Q: What does HSE give for a (100) slab of alpha-sodium tetrathioantimonate (10.6 Å thick layer)?
A: The mean NN distance is 2.539 Å, the distance between the top and bottom atomic planes of the slab is 10.00 Å and the shortest interatomic distance is 2.313 Å.

Q: What does r2SCAN+D3(BJ) give for a nanosheet of hexagonal ordered GaTe0.5S0.5 (P63mc) (N = 2 layers)?
A: The mean NN distance is 2.462 Å, the thickness between the outermost atoms is 12.86 Å and the average layer spacing d_avg is 8.126 Å.

Q: What does r2SCAN+D3(BJ) give for a nanosheet of monoclinic platinum nickel sulfide PtNiS4 (P2/m) (N = 2 layers)?
A: The mean NN distance is 2.285 Å, the thickness between the outermost atoms is 7.686 Å and the average layer spacing d_avg is 5.218 Å.

Q: What does HSE give for a (100) slab of tetragonal barium hafnium selenide Ba2HfSe4 (I4/mmm) (12.8 Å thick layer)?
A: The mean NN distance is 2.778 Å, the distance between the top and bottom atomic planes of the slab is 10.97 Å and the shortest interatomic distance is 2.488 Å.